Computed values

* Ca3InO in Pm-3m, (100) surface: RPBE (remark: on the Ca2O side of (100), nearest to Ca) RPBE activation energy for H2O* dissociation 0.20 eV, RPBE transition-state energy for H2O dissociation -0.22 eV
* BaNb7O9 in P4/mmm, (001) slab: RPBE (remark: on the BaO side of (001), O next to Ba, H to Ba and O) RPBE activation energy for H2O* dissociation 0.03 eV, RPBE transition-state energy for H2O dissociation -0.54 eV
* GaTi3N2 in P63/mmc, (10-10) slab: RPBE (remark: on (10−10), O next to Ti, H to Ga and Ti) RPBE activation energy for H2O* dissociation 0.40 eV, RPBE transition-state energy for H2O dissociation -0.092 eV, RPBE dissociative adsorption energy of H2O (adjacent fragments) -1.28 eV
* Hf4ZrN5 in I4/m, (001) surface: RPBE (remark: on (001), O next to Hf, H to Hf and N) RPBE activation energy for H2O* dissociation 0.29 eV, RPBE transition-state energy for H2O dissociation -0.11 eV
* La3Mn4Sn4 in Immm, (011) slab: RPBE (remark: on (011), O next to La, H to La and Sn) RPBE activation energy for H2O* dissociation 0.51 eV, RPBE transition-state energy for H2O dissociation -0.098 eV, RPBE dissociative adsorption energy of H2O (adjacent fragments) -1.08 eV